{"formula": "the reaction Ni(CH2CHCH2)2* → Ni(CH2CHCH2)(CH2CHCH)* + H* on Ni/Si-terminated NiSi(111) precovered with 2.6 Si per nm²", "case": "1.16 nm² cell", "xc": "rev-vdW-DF2", "remark": "the barrier may be too low, as DFT didn't follow the whole path", "r(C···H) of the scissile bond in the transition structure [Å]": 1.64, "magnitude of the imaginary vibrational wavenumber at the saddle point, slab kept rigid [1/cm]": 798, "total net Bader charge of the adsorbed species in the TS geometry [e]": -0.55, "ZPE correction to the forward barrier [eV]": -0.13}
{"formula": "CH2C(C)CC(ads) → CHC(C)CC(ads) + H(ads) on RuAl(110) with mixed Al/Ru termination", "xc": "rev-vdW-DF2", "r(C···H) of the scissile bond in the transition structure [Å]": 1.67, "magnitude of the imaginary vibrational wavenumber at the saddle point, slab kept rigid [1/cm]": 878, "total net Bader charge of the adsorbed species in the TS geometry [e]": -2.15, "ZPE correction to the forward barrier [eV]": -0.18}
{"formula": "reaction W(CH3)6* + O* → W(CH2)(CH3)5* + OH* on the W(110) surface", "xc": "rev-vdW-DF2", "r(C···H) of the scissile bond in the transition structure [Å]": 1.60, "H-O bond length in the transition state (forming bond) [Å]": 1.11, "magnitude of the imaginary vibrational wavenumber at the saddle point, slab kept rigid [1/cm]": 624, "total net Bader charge of the adsorbed species in the TS geometry [e]": -1.22, "ZPE correction to the forward barrier [eV]": -0.14}
{"formula": "the reaction cyclo[CCHCH(O)CHCH]* + O* → cyclo[CCCHCH(O)CH]* + OH* on Rh(100)", "xc": "rev-vdW-DF2", "r(C···H) of the scissile bond in the transition structure [Å]": 1.38, "H-O bond length in the transition state (forming bond) [Å]": 1.38, "magnitude of the imaginary vibrational wavenumber at the saddle point, slab kept rigid [1/cm]": 1579, "total net Bader charge of the adsorbed species in the TS geometry [e]": -1.44, "ZPE correction to the forward barrier [eV]": -0.11}
{"formula": "reaction Ir(acac)(CO)2* → Ir(CH3C(O)CHC(CH2)O)(CO)2* + H* on Ir(100)", "case": "acac: acetylacetonate", "xc": "rev-vdW-DF2", "remark": "it probably has a faster way to split", "r(C···H) of the scissile bond in the transition structure [Å]": 1.31, "magnitude of the imaginary vibrational wavenumber at the saddle point, slab kept rigid [1/cm]": 314, "total net Bader charge of the adsorbed species in the TS geometry [e]": -0.25, "ZPE correction to the forward barrier [eV]": -0.12}
{"formula": "reaction Ru(cymene)(tmm)* + O* → Ru(cyclo[C(CH(CH3)2)CHCHC(CH2)CHCH])(tmm)* + OH* on Ru(0001) precovered with 7.5 O per nm²", "case": "1.59 nm² cell, cymene: p-cymene, tmm: trimethylenemethane", "xc": "rev-vdW-DF2", "r(C···H) of the scissile bond in the transition structure [Å]": 1.70, "H-O bond length in the transition state (forming bond) [Å]": 1.06, "magnitude of the imaginary vibrational wavenumber at the saddle point, slab kept rigid [1/cm]": 124, "total net Bader charge of the adsorbed species in the TS geometry [e]": -0.34, "ZPE correction to the forward barrier [eV]": -0.10}
{"formula": "reaction ScCp2* → Sc(cyclo[CCHCHCHCH])(Cp)* + H* on Sc/Si-terminated ScSi(010) (axes c < a < b)", "xc": "rev-vdW-DF2", "r(C···H) of the scissile bond in the transition structure [Å]": 1.66, "magnitude of the imaginary vibrational wavenumber at the saddle point, slab kept rigid [1/cm]": 1042, "total net Bader charge of the adsorbed species in the TS geometry [e]": -0.94, "ZPE correction to the forward barrier [eV]": -0.17}
{"formula": "reaction Ni(CH2CHCH2)(Cp)* → Ni(CH2CHCH)(Cp)* + H* on Al/Ni-terminated NiAl(110) precovered with 5.3 CH3 per nm²", "case": "in-plane cell area 0.94 nm²", "xc": "rev-vdW-DF2", "r(C···H) of the scissile bond in the transition structure [Å]": 1.68, "magnitude of the imaginary vibrational wavenumber at the saddle point, slab kept rigid [1/cm]": 658, "total net Bader charge of the adsorbed species in the TS geometry [e]": -0.30, "ZPE correction to the forward barrier [eV]": -0.20}